DFT results

Ta2NbWC2 in P3m1, (11-20) surface, 4.6 Å film / HSE06 / calculated electronic band gap 0.0 eV